First-principles data

HSE06 on r2SCAN geometries run on amorphous indium-zinc oxide (1:5 In:Zn), Zn atom (bonded to 2 O and 1 H; to 4 O without the defect; 1.73 Å from the defect) at interstitial H (charge -1; as H on metal; nearest metals Zn at 1.7 Å, Zn at 1.7 Å, Zn at 1.9 Å, Zn at 3.1 Å and Zn at 3.2 Å) (remark: such values missed their lab check; a learned potential made the glass; usually not the lowest form at this charge) finished: ⁶⁷Zn quadrupole coupling constant (C_Q) = 48.3 MHz
r²SCAN run on molybdenum disilicide (space group P6₂22, no. 180), C40-type structure, tensile axis [101̄0], uniaxial stress state (remark: this method missed its lab check; treated as a metal, though r2SCAN gives it a small gap) finished: ideal strength in tension (first peak of the true stress vs. strain curve) = 25.7 GPa, ratio of theoretical strength to Young's modulus (σth/E) = 0.064
B3LYP-D4/C-PCM run on first transition state in the aqueous cleavage of the Si-Ge bond of SiH-Ge at a corner of a ten-atom cage cut from silicon and capped with H, as on a (111) face, with Si elsewhere (a cluster model of SiGe) by water, 3 further explicit waters, in pure water, associative path; at this point: Si-O forms and 2 H transfers finished: Si–Ge(leaving group) distance = 2.911 angstrom, magnitude of the imaginary wavenumber = 509 1/cm, length of the forming Si–O bond = 1.795 angstrom, angle between the forming bond and the leaving-group bond = 177 degrees
HSE06 run on MgZnO2 (space group Pmc21), K on Zn's site, an ordered alloy, with the pure elements as reservoirs (remark: not checked against measurements) finished: formation energy (EF = Eg/2) = 3.08 eV, stable charge state q at midgap EF = -1 e, defect formation energy of the +1 charge state for EF at the valence band edge = 3.65 eV, defect formation energy of the 0 charge state for EF at the valence band edge = 4.08 eV, defect formation energy of the -1 charge state for EF at the valence band edge = 5.01 eV
r2SCAN on HSE06 geometries run on alpha-alumina (space group R3̄c, no. 167), magnesium–zinc complex (MgAl–ZnAl), charge 0, spin 1, about C1 symmetry, nucleus: O with 3 Al at 1.85 to 1.98 Å and 1 Zn at 1.93 Å, 2.89 Å from the atom with the most spin finished: ¹⁷O CQ = -4.27 MHz, Voronoi spin population of the atom = 0.158 electrons
r2SCAN with a full core hole run on amorphous phase of In-Ga-Zn-O with 2:2:1 cation stoichiometry, mean spectrum of 8 random O atoms, melt-quench model no. 6, without defects, 1 eV smearing, energy calibration from the experimental ZnO peak position (remark: not checked against measurements; a learned potential made the glass) finished: X-ray absorption cross-section σ at O K-edge peak 1 of 2 = 0.94 Mb, oxygen K-edge photoabsorption cross section at peak 2 of 2 = 0.77 Mb
LAK on r2SCAN geometries run on amorphous phase of In-Ga-Zn-O with 1:3:6 cation stoichiometry, Ga atom (bonded to 5 O; 3.74 Å from the defect) at an O vacancy holding one H (charge +1; as H on metal; the missing O was bonded to 2 Ga and 1 Zn; nearest metals Ga at 1.8 Å, Ga at 1.8 Å, Zn at 2.6 Å, Zn at 3.2 Å and Ga at 3.4 Å) (remark: such values missed their lab check; a learned potential made the glass) finished: ⁷¹Ga quadrupole coupling constant (C_Q) = -17.3 MHz
binary-encounter-Bethe (BEB) theory on G0W0 levels//ωB97X-D3(BJ) run on gaseous SiEt3, name: triethylsilicon (remark: not checked against measurements) finished: kiz (Maxwellian, Te = 2 eV) = 8.3e-16 m³/s, kiz (Maxwellian, Te = 3 eV) = 5.6e-15 m³/s, kiz (Maxwellian, Te = 5 eV) = 3.3e-14 m³/s, kiz (Maxwellian, Te = 10 eV) = 1.6e-13 m³/s
rev-vdW-DF2 run on RuSi(110) (CsCl type) with mixed Ru/Si termination and subsurface interstitial F, F coverage of 1.4 atoms/nm², most favorable site 2.15 to 4.3 Å beneath the surface finished: Δz of F from the topmost clean-surface atoms (positive outward) = -2.47 angstrom, distance between F and the closest Si atom = 1.64 angstrom, Bader charge on F = -0.92 e
RPBE on rescaled r2SCAN geometries run on rhenium (space group P6₃/mmc, no. 194), free-standing (101̄0) slab, 1.19 nm thick,, 10 atomic planes, both surfaces ending in Re 0.80 Å above the adjacent plane as cut finished: density of states at the Fermi level = 0.857 states/(eV atom)
r2SCAN+rVV10 on rescaled rev-vdW-DF2 geometries run on TiN(100) with C in subsurface interstitial sites, C coverage of 1.4 atoms/nm², most favorable site 2.15 to 4.3 Å beneath the surface (remark: the same calculation in rev-vdW-DF2 missed its lab check on pure metals; a host atom moved far off its site) finished: absorption energy E_abs (C from gaseous CH₄ minus 2 H₂, negative values exothermic) = 6.22 eV
r²SCAN run on zinc-blende gallium arsenide, tin–vacancy complex (SnGa–VAs), total magnetic moment 1 μB for q = +1 and 0 μB for q = 0, metastable configuration at q = +1 (remark: one charge is never the lowest (negative U); such values missed their lab check) finished: Franck–Condon shift dFC in charge state 0, from the geometry of charge state +1 = 0.56 eV
r2SCAN on HSE06 geometries run on diamond cubic silicon, tin–tellurium complex (SnSi–TeSi), charge +1, spin 1/2, about C3v symmetry, nucleus: Si with 4 Si at 2.35 to 2.36 Å, 5.74 Å from the atom with the most spin, mean of 3 alike (remark: probably depends on the cell's size; the isotropic part lacks core polarization) finished: isotropic hyperfine constant a(²⁹Si) = -17.9 MHz, ²⁹Si dipolar hyperfine coupling T (A∥ = a_iso + 2T) = -0.26 MHz
DD-RSH-CAM run on AlGa₇As₈ (space group F4̄3m, no. 216), rhenium dopant on an aluminum site (ReAl), chemically ordered alloy (remark: spin-orbit coupling matters here, and is left out; less sure for a partly filled d or f shell) finished: (+/0) defect level above the top of the valence band = 0.33 eV, (+/0) defect level below the bottom of the conduction band = 1.38 eV
optB88-vdW on rev-vdW-DF2 geometries run on bare Ti(0001), ordered monolayer of the amine C10H6F17N (R-NH2 → RNH2*, R = 1H,1H,2H,2H-perfluorodecyl), 2.25 molecules per nm², 1 per cell (remark: this kind of calculation missed its lab check; r2SCAN+rVV10's magnetism here may be an artefact; such changes were mostly too negative; noisy by about 0.05 eV; without spin, though the layer may be magnetic) finished: ΔΦ = -1.05 eV
optB88-vdW on rev-vdW-DF2 geometries run on adsorbate-free Ru(101̄0) surface, ordered monolayer of the amine C6H7N (R-NH2 → RNH2*, R = phenyl) (remark: this kind of calculation missed its lab check; at one density or more, a ring has leant over, and binds through its carbons) finished: surface density that minimises the energy per molecule, of the two values 3.49 and 4.36 = 3.49 molecules/nm²
RPBE//rev-vdW-DF2 run on dissociation of adsorbed Al(C₂H₅)₃ into adsorbed Al(C₂H₅)₂ and C₂H₅ on the Al/Ni-terminated NiAl(110) surface bearing 2.4 acetylacetonate (acac) per nm², 1.64 nm² cell, acac: acetylacetonate finished: transition-state level on the energy profile, with the gas-phase reactant as zero = 2.73 eV
HSE06-D3(BJ)//r2SCAN+rVV10 with a ωB97M-V cluster correction run on β-phase Si₃N₄(0001) at coverages of 6.0 NH₂ nm⁻² and 6.0 NH nm⁻², reaction N-H* + Al(NMe2)3 → N-Al(NMe2)2* + HNMe2 (first ligand exchange), periodic cell with a 1.50 nm² cross section (remark: r2SCAN+rVV10 missed its lab check on barriers; the path ends above the lowest product, and the step's own rise may be far lower) finished: largest energy rise from any state to any later state along the reaction coordinate, including product desorption = 1.56 eV
PBEsol on r2SCAN geometries run on pentatitanium trisilicide (space group P6₃/mcm, no. 193), yttrium impurity atoms dissolved, chemical-potential range limited by precipitation of the pure elements or by vacancies forming spontaneously, without other compounds as competing phases (remark: the same calculation in r2SCAN missed its lab check; this route is in doubt) finished: activation energy for Ti-vacancy-mediated diffusion at equilibrium under Ti-rich conditions, referenced to the most stable site = 5.74 eV, equilibrium activation energy Q for diffusion via Ti vacancies in the Si-rich limit, measured from its lowest-energy site = 4.40 eV
optB88-vdW//rev-vdW-DF2 run on reaction Rh(acac)3* → Rh(CH₃C(O)CHC(CH₂)O)(acac)2* + H* on Rh(111) predosed with 3.2 C₂H₅ per nm², 1.57 nm² cell, acac: acetylacetonate (remark: the same calculation in rev-vdW-DF2 missed its lab check on clean surfaces' barriers) finished: ETS − EIS, with the adsorbed reactant as initial state = 0.63 eV, transition-state destabilisation relative to the clean surface, both energies referenced to the gas (positive = less stable) = 0.78 eV
r²SCAN run on amorphous phase of In-Ga-Zn-O with 1:4:1 cation stoichiometry, Ga atom (with a share of the trapped electrons; neighbours O at 1.92 and 2.04 Å; nearest metal Zn at 2.68 Å; 2.22 Å from the defect) at an O vacancy holding one H (charge -1; as H on metal; the missing O was bonded to 1 In, 2 Ga and 1 Zn; nearest metals Zn at 2.1 Å, In at 2.2 Å, Ga at 2.2 Å, Ga at 2.8 Å and Zn at 3.1 Å) (remark: not checked against measurements; a learned potential made the glass; it may ionize in a larger cell; metals trap two of the electrons, and in HSE06 such forms are almost never as stable as charge +1; without the cell's charged background, about 0.2 eV higher per unit of positive charge; with the core hole its sign may differ) finished: initial-state chemical shift of the Ga 1s binding energy from its mean in the defect-free film = -0.34 eV, ΔEB(Ga 1s, initial state) with respect to the same site in the defect-free cell = -0.52 eV
r²SCAN run on •Al≡N3 dangling bond with the Al replaced by Ge, near the interface of Si₃N₄ on polar-face Al₀.₂₅Ga₀.₇₅N, in Al₀.₂₅Ga₀.₇₅N, 0.7 Å from the metal-polar Al₀.₂₅Ga₀.₇₅N(0001)/Si₃N₄ interface (no. 1) (remark: one site in one model; shallow levels aren't counted; the defect moves or rebonds away from this site) finished: thermodynamically stable charge state for EF at the Al₀.₂₅Ga₀.₇₅N valence band maximum = 2 e, equilibrium charge state with EF at the conduction band edge of Al₀.₂₅Ga₀.₇₅N = 0.00 e
HSE06 run on V_N + O near the Al₂O₃/GaN(0001) interface, 4.1 Å inside GaN from interface 1, Al₂O₃/GaN on the (0001) Ga face (remark: one site in one model; shallow levels aren't counted) finished: lowest-energy charge state over the entire GaN bandgap = 1 e
PBEsol on HSE06 geometries run on monoclinic zirconia (space group P2₁/c, no. 14), gallium–vacancy complex (GaZr–VO), charge +2, spin 1/2, on the O site with 3 Zr at a mean 2.09 Å, about C1 symmetry, nucleus: Zr with 6 O at 2.02 to 2.20 Å, 2.18 Å from the atom with the most spin finished: quadrupolar coupling constant of ⁹¹Zr = -74.2 MHz, Voronoi spin population of the atom = -0.014 electrons